crystal	symmetry	case	method	remark	result
reaction Mo(CH2CHCH2)Cp(CO)2* → Mo(CH2CHCH2)Cp(CO)* + CO* on Mo(110) precovered with 11.4 H per nm²	-	1.75 nm² surface supercell	rev-vdW-DF2	this method missed its lab check on clean surfaces' barriers; an adsorbed state may be short-lived; the barrier may be far too high, as the top wasn't joined to the reactant; no saddle, as the path falls straight to the products	proposed-path barrier height above the adsorbed initial state 0.60 eV
amorphous indium gallium oxide with an atomic In:Ga ratio of 1:5	-	In atom (bonded to 6 O; to 5 O without the defect; 3.96 Å from the defect) at interstitial H (charge +1; as a hydroxyl; nearest metals Ga at 2.5 Å, In at 2.6 Å, Ga at 2.6 Å, Ga at 2.7 Å and In at 2.8 Å)	DFT-r2SCAN	not checked against measurements; a learned potential made the glass; without the cell's charged background, about 0.2 eV higher per unit of positive charge; with the core hole its sign may differ	initial-state ΔBE(In 1s) vs. the In mean in the defect-free film -0.23 eV; In 1s BE shift (initial state only, same atom, defective minus pristine) 0.05 eV
the gas-phase protolysis Ta(OH)3I2 + H2O → Ta(OH)4I + HI	-	-	ωB97X-D3(BJ)	-	distance between the newly bonded Ta and O atoms in the first product 1.90 Å; Mayer bond order of the new Ta-O bond in the first product 1.18; Hirshfeld atomic charge of tantalum in product 1 0.80 e; length of the new hydrogen–iodine bond in the second reaction product 1.61 Å; H–I Mayer bond order in the second product (new bond) 0.99
cubic vanadium nitride (VN)	Fm3̄m	[111] tensile deformation with full transverse and shear relaxation	DFT-r2SCAN	in r2SCAN the structure is unstable, or nearly so, even before it's strained	true stress at 45% elongation 113.4 GPa; true stress at 47.5% elongation 114.3 GPa; true stress at 50% elongation 114.5 GPa; true stress at 52.5% elongation 114.3 GPa; true stress at 55% elongation 113.7 GPa; true stress at 57.5% elongation 112.1 GPa
Al(CH₃)₂ on the Al/Sc-terminated (111) surface of Al₃Sc at an initial I coverage of 5.2 atoms nm⁻²	-	1.16 nm² surface supercell	rev-vdW-DF2	this method missed its lab check on clean surfaces; the layer rearranges into a higher form than its reference, and a lower one may exist	formation energy referenced to solid Al and gas-phase CH₄ and H₂ 0.63 eV; coverage-induced change in adsorption energy from the clean surface (positive if weaker) 0.34 eV
beta-silicon nitride	P6₃/m	pair made of a B atom occupying a Si lattice site and an O atom occupying a N lattice site, N site with Si coordination number 3 and average bond distance 1.74 Å, supercell moment 1 μB for charge -1, 0 μB for charge -2, metastable atomic arrangement for charge -1	DFT-HSE06	one charge is never the lowest (negative U); the pair isn't bound at some charges	generalized coordinate change ΔQ, charge states -1/-2 2.08 amu^½ Å; maximum ionic displacement between the -1 and -2 charge states 0.21 Å
the gas-phase abstraction Ti(CH3)Cl3 + SiCl3 → Ti(CH3)Cl2 + SiCl4	-	-	r2SCAN-D4//ωB97X-D3(BJ)	the same calculation in ωB97M-V missed its lab check on transition metals' reaction enthalpies	enthalpy change from reactants to products at 298 K -9.6 kJ/mol
otherwise uncovered (110) surface of InSb	-	reaction PH3(g) + CH3* → PH2* + CH4(g) (exchange with a surface group; the molecule's H atom bonds to the surface group's C atom, and the rest of the molecule stays on the surface) at a surface In atom, Sb-H at a neighbouring site, 1.80 nm² periodic surface cell	rev-vdW-DF2//r2SCAN+rVV10	not checked against measurements	reactant adsorption energy (negative if bound) -0.56 eV; reaction energy after desorption of the gaseous product, relative to the separated reactants -0.71 eV; reaction energy to the adsorbed product state, referenced to the separated reactants, before desorption -0.88 eV; E_des (product) 0.17 eV